Simulation summary

[transition-state theory on ωB97M-V//r2SCAN+rVV10 with a CCSD(T) cluster correction] hydrogen-covered silicon (001)-2×1 surface with a single subsurface germanium atom immediately under the reacting site, reaction Si3H8(g) + H* → SiH3* + Si2H6(g) (exchange with a surface group; the molecule's Si atom gives one of its own H atoms to the leaving group, and takes the surface's) at a surface Si atom, surface cell area 2.36 nm² (remark: not checked against measurements; a higher saddle may lie on the way; a lower path may exist): log10 of the rate constant of crossing the barrier in s⁻¹ (from the adsorbed state, 800 °C) = 3.2, log10 of the rate constant of crossing the barrier in s⁻¹ (from the adsorbed state, 1000 °C) = 4.7
[transition-state theory on r2SCAN+rVV10] hydroxylated monoclinic ZrO2(-111) with 4.5 bridging OH/nm², reaction O-H* + AlMe2Cl → O-AlMeCl* + CH4 (first ligand exchange), surface cell area 1.33 nm² (remark: this method missed its lab check on barriers; a lower path may exist): log10 of the rate constant of crossing the barrier in s⁻¹ (from the adsorbed state, 100 °C) = 6.0, log10 of the rate constant of crossing the barrier in s⁻¹ (from the adsorbed state, 200 °C) = 7.5, log10 of the rate constant of crossing the barrier in s⁻¹ (from the adsorbed state, 300 °C) = 8.5, log10 of the rate constant of crossing the barrier in s⁻¹ (from the adsorbed state, 400 °C) = 9.2
[transition-state theory on rev-vdW-DF2//r2SCAN+rVV10] clean Si(111)-2×2 with adatoms, reaction NH3(g) → NH2* + H* (dissociative adsorption; NH2 goes to the Si adatom and H to the Si rest atom) at an adatom and the nearest rest atom (bare Si and bare Si), 1.54 nm² cell (remark: r2SCAN+rVV10 missed its lab check on barriers; a spin crossing wasn't calculated; the surface has already gained unpaired spins): log10 of the rate constant of crossing the barrier in s⁻¹ (from the adsorbed state, 400 °C) = 9.7, log10 of the rate constant of crossing the barrier in s⁻¹ (from the adsorbed state, 600 °C) = 10.3, log10 of the rate constant of crossing the barrier in s⁻¹ (from the adsorbed state, 800 °C) = 10.7, log10 of the rate constant of crossing the barrier in s⁻¹ (from the adsorbed state, 1000 °C) = 11.0
[transition-state theory on r2SCAN+rVV10] GaP(110) clean surface, reaction As (adatom) + P (top layer) → As (top layer) + P (adatom) (an adatom's exchange into the top layer), surface cell area 1.25 nm² (remark: not checked against measurements; a lower path may exist): log10 of the rate constant of crossing the barrier in s⁻¹ (400 °C) = 3.8, log10 of the rate constant of crossing the barrier in s⁻¹ (550 °C) = 5.4, log10 of the rate constant of crossing the barrier in s⁻¹ (700 °C) = 6.5
[transition-state theory on rev-vdW-DF2//r2SCAN+rVV10] otherwise hydrogen-covered Al0.25Ga0.75N(0001) surface, reaction CH3* + H* → CH4(g) (recombinative desorption) at two neighbouring top atoms (Ga-CH3 and Ga-H), H on 3 of every 4 surface atoms, 1.04 nm² slab cell (remark: r2SCAN+rVV10 missed its lab check on barriers; one random arrangement of the alloy): log10 of the rate constant of crossing the barrier in s⁻¹ (700 °C) = 1.3, log10 of the rate constant of crossing the barrier in s⁻¹ (900 °C) = 3.3, log10 of the rate constant of crossing the barrier in s⁻¹ (1100 °C) = 4.7
[transition-state theory on HSE06-D3(BJ)//r2SCAN+rVV10] otherwise H-covered 4H-SiC(0001) with bilayer steps, reaction SiH2Cl* + H* → SiH2* + HCl(g) (elimination from an adsorbed fragment; the group's Cl leaves with the other site's H) at an atom of a step's edge and the lower terrace's nearest (C-SiH2Cl and Si-H), 2.62 nm² cell (remark: not checked against measurements; the reference surface relaxed to a lower form): log10 of the rate constant of crossing the barrier in s⁻¹ (1100 °C) = 5.1, log10 of the rate constant of crossing the barrier in s⁻¹ (1350 °C) = 6.5, log10 of the rate constant of crossing the barrier in s⁻¹ (1600 °C) = 7.5
[transition-state theory on HSE06-D3(BJ)//r2SCAN+rVV10 with a CCSD(T) cluster correction] pristine α-quartz SiO2(0001) reconstructed to close the surface with siloxane bridges, reaction BCl3 → BCl2* + Cl* (dissociative adsorption), 1.44 nm² surface cell (remark: r2SCAN+rVV10 missed its lab check on barriers; may be largely strain): log10 of the rate constant of crossing the barrier in s⁻¹ (from the adsorbed state, 300 °C) = -19.8, log10 of the rate constant of crossing the barrier in s⁻¹ (from the adsorbed state, 400 °C) = -15.2
[transition-state theory on ωB97M-V//r2SCAN+rVV10] beta-Si3N4 (0001) surface, 6.0 NH2/nm² + 6.0 NH/nm², reaction N-AlMe(OiPr)* + NH3 → N-Al(NH2)(OiPr)* + CH4 (co-reactant's ligand exchange; following N-H* + AlMe2(OiPr) → N-AlMe(OiPr)* + CH4; the grafted Al is bonded to one N and two NH2 of the surface), surface cell area 1.50 nm² (remark: r2SCAN+rVV10 missed its lab check on barriers; a lower path may exist): log10 of the rate constant of crossing the barrier in s⁻¹ (from the adsorbed state, 300 °C) = 1.5, log10 of the rate constant of crossing the barrier in s⁻¹ (from the adsorbed state, 400 °C) = 3.2
[transition-state theory on HSE06-D3(BJ)//r2SCAN+rVV10] otherwise clean GaN(10-10) under +3.0% in-plane strain, reaction CH3* + H* → CH4(g) (recombinative desorption) at two bonded surface atoms (Ga-CH3 and N-H), surface cell area 1.40 nm² (remark: r2SCAN+rVV10 missed its lab check on barriers): log10 of the rate constant of crossing the barrier in s⁻¹ (700 °C) = 1.5, log10 of the rate constant of crossing the barrier in s⁻¹ (900 °C) = 3.5, log10 of the rate constant of crossing the barrier in s⁻¹ (1100 °C) = 5.0
[transition-state theory on r2SCAN+rVV10] uncovered Pt(111) surface, reaction RuO4 → RuO3* + O* (dissociative adsorption), surface cell area 1.07 nm² (remark: this method missed its lab check on barriers; a structure isn't fully relaxed): log10 of the rate constant of crossing the barrier in s⁻¹ (from the adsorbed state, 100 °C) = 4.3, log10 of the rate constant of crossing the barrier in s⁻¹ (from the adsorbed state, 200 °C) = 6.0, log10 of the rate constant of crossing the barrier in s⁻¹ (from the adsorbed state, 300 °C) = 7.1, log10 of the rate constant of crossing the barrier in s⁻¹ (from the adsorbed state, 400 °C) = 7.8
[transition-state theory on r2SCAN+rVV10] H-passivated GaN(0001), reaction H* + H* → H2(g) (recombinative desorption) at two neighbouring top atoms (B-H and Ga-H), H on 3 of every 4 surface atoms, 1.05 nm² slab cell (remark: this method missed its lab check on barriers): log10 of the rate constant of crossing the barrier in s⁻¹ (700 °C) = 3.0, log10 of the rate constant of crossing the barrier in s⁻¹ (900 °C) = 4.8, log10 of the rate constant of crossing the barrier in s⁻¹ (1100 °C) = 6.1
[transition-state theory on rev-vdW-DF2//r2SCAN+rVV10] uncovered Ru(0001) surface, reaction F* + H* → HF (ligand's removal by adsorbed hydrogen; following HF → F* + H*), surface cell area 1.01 nm² (remark: not checked against measurements): log10 of the rate constant of crossing the barrier in s⁻¹ (100 °C) = -1.1, log10 of the rate constant of crossing the barrier in s⁻¹ (200 °C) = 2.0, log10 of the rate constant of crossing the barrier in s⁻¹ (300 °C) = 4.0, log10 of the rate constant of crossing the barrier in s⁻¹ (400 °C) = 5.5
[transition-state theory on RPBE//r2SCAN+rVV10] hydroxylated monoclinic HfO2(001), with 7.6 bridging OH per nm², reaction O-H* + O-Hf(NMe2)3* → (O)2Hf(NMe2)2* + HNMe2 (later ligand exchange; following O-H* + Hf(NMe2)4 → O-Hf(NMe2)3* + HNMe2; the grafted Hf is bonded to two O and one OH of the surface), 1.06 nm² cell (remark: r2SCAN+rVV10 missed its lab check on barriers): log10 of the rate constant of crossing the barrier in s⁻¹ (100 °C) = 8.8, log10 of the rate constant of crossing the barrier in s⁻¹ (200 °C) = 9.7, log10 of the rate constant of crossing the barrier in s⁻¹ (300 °C) = 10.3, log10 of the rate constant of crossing the barrier in s⁻¹ (400 °C) = 10.8
[transition-state theory on HSE06-D3(BJ)//r2SCAN+rVV10] otherwise clean In0.25Ga0.75N(10-10) surface, reaction CH3* + H* → CH4(g) (recombinative desorption) at two bonded surface atoms (Ga-CH3 and N-H), surface cell area 1.39 nm² (remark: r2SCAN+rVV10 missed its lab check on barriers; one random arrangement of the alloy): log10 of the rate constant of crossing the barrier in s⁻¹ (700 °C) = 1.1, log10 of the rate constant of crossing the barrier in s⁻¹ (900 °C) = 3.1, log10 of the rate constant of crossing the barrier in s⁻¹ (1100 °C) = 4.6
[transition-state theory on rev-vdW-DF2//r2SCAN+rVV10] H-covered Ge(100)-(2×1) at 1 ML (one H per dimer atom), reaction Ge-H* + SiCl4 → Ge-SiCl3* + HCl (ligand exchange on a hydrogen-ended surface), surface cell area 1.28 nm² (remark: not checked against measurements): log10 of the rate constant of crossing the barrier in s⁻¹ (from the adsorbed state, 300 °C) = -0.3, log10 of the rate constant of crossing the barrier in s⁻¹ (from the adsorbed state, 400 °C) = 1.7
[transition-state theory on RPBE//r2SCAN+rVV10] AlN(10-10), with one F on each top Al and one H on each top N, etch step *AlF + *NH + HF(g) + H2O(g) → *AlF-F + *NH-H + H2O(g) (HF splitting its H-F bond over AlF and NH, with H2O as the proton's relay), 0.93 nm² cell (remark: not checked against measurements; the products lie above the transition state): log10 of the rate constant of crossing the barrier in s⁻¹ (from the adsorbed state, 25 °C) = -20.8, log10 of the rate constant of crossing the barrier in s⁻¹ (from the adsorbed state, 250 °C) = -7.1, log10 of the rate constant of crossing the barrier in s⁻¹ (from the adsorbed state, 600 °C) = 0.1
[transition-state theory on rev-vdW-DF2//r2SCAN+rVV10] clean Si0.75Ge0.25(001)-2×1, strained to the lattice of Si (−1.0%), reaction Al (adatom) + Si (top layer) → Al (top layer) + Si (adatom) (an adatom's exchange into the top layer), 2.36 nm² cell (remark: not checked against measurements; one random arrangement of the alloy): log10 of the rate constant of crossing the barrier in s⁻¹ (400 °C) = 3.6, log10 of the rate constant of crossing the barrier in s⁻¹ (600 °C) = 5.7, log10 of the rate constant of crossing the barrier in s⁻¹ (800 °C) = 7.0, log10 of the rate constant of crossing the barrier in s⁻¹ (1000 °C) = 8.0
[transition-state theory on rev-vdW-DF2//r2SCAN+rVV10] fluorinated β-Ga2O3(010), with 11.6 F per nm², ligand transfer F* + TiCl4 → Cl* + TiFCl3, which hands Cl to a top Ga atom (originally bonded to 3 F and 2 O), 1.37 nm² cell (remark: r2SCAN+rVV10 missed its lab check on barriers; a higher saddle may lie on the way; a lower path may exist; the products lie above the transition state; the saddle may be that of another motion; the surface is metastable, as it has a lower form): log10 of the rate constant of crossing the barrier in s⁻¹ (from the adsorbed state, 150 °C) = 6.8, log10 of the rate constant of crossing the barrier in s⁻¹ (from the adsorbed state, 250 °C) = 7.9, log10 of the rate constant of crossing the barrier in s⁻¹ (from the adsorbed state, 350 °C) = 8.7
[transition-state theory on rev-vdW-DF2//r2SCAN+rVV10] otherwise clean GaAs(110), reaction H* + H* → H2(g) (recombinative desorption) at two bonded surface atoms (Ga-H and As-H), 1.35 nm² cell (remark: r2SCAN+rVV10 missed its lab check on barriers; a higher saddle may lie on the way): log10 of the rate constant of crossing the barrier in s⁻¹ (400 °C) = 4.0, log10 of the rate constant of crossing the barrier in s⁻¹ (550 °C) = 5.7, log10 of the rate constant of crossing the barrier in s⁻¹ (700 °C) = 6.9
[transition-state theory on r2SCAN+rVV10] uncovered Rh(111) surface, reaction H2O → OH* + H* (dissociative adsorption), surface cell area 0.99 nm² (remark: this method missed its lab check on barriers; r2SCAN+rVV10's magnetism here may be an artefact): log10 of the rate constant of crossing the barrier in s⁻¹ (from the adsorbed state, 300 °C) = 5.5, log10 of the rate constant of crossing the barrier in s⁻¹ (from the adsorbed state, 400 °C) = 6.5
[transition-state theory on r2SCAN+rVV10] Mo(110) with 5.4×10¹⁴ Cl/cm² on its terrace, etch step *MoOCl + *Cl → MoOCl2(g) (the Mo is an adatom, and takes Cl from the terrace), surface unit cell of 1.12 nm² (remark: not checked against measurements; the products lie above the transition state): log10 of the rate constant of crossing the barrier in s⁻¹ (25 °C) = 7.3, log10 of the rate constant of crossing the barrier in s⁻¹ (250 °C) = 9.8, log10 of the rate constant of crossing the barrier in s⁻¹ (600 °C) = 11.1
[transition-state theory on HSE06-D3(BJ)//r2SCAN+rVV10] clean GaAs(110), reaction Zn (adatom) + Ga (top layer) → Zn (top layer) + Ga (adatom) (an adatom's exchange into the top layer), 1.35 nm² cell (remark: not checked against measurements): log10 of the rate constant of crossing the barrier in s⁻¹ (400 °C) = 4.1, log10 of the rate constant of crossing the barrier in s⁻¹ (550 °C) = 5.7, log10 of the rate constant of crossing the barrier in s⁻¹ (700 °C) = 6.8
[transition-state theory on r2SCAN+rVV10] Re(0001) with 3.8×10¹⁴ Cl/cm² on its terrace, etch step *ReCl + *Cl → ReCl2(g) (the Re is an adatom, and takes Cl from the terrace), surface unit cell of 1.05 nm² (remark: not checked against measurements; a higher saddle may lie on the way; the products lie above the transition state): log10 of the rate constant of crossing the barrier in s⁻¹ (25 °C) = 1.8, log10 of the rate constant of crossing the barrier in s⁻¹ (250 °C) = 6.6, log10 of the rate constant of crossing the barrier in s⁻¹ (600 °C) = 9.1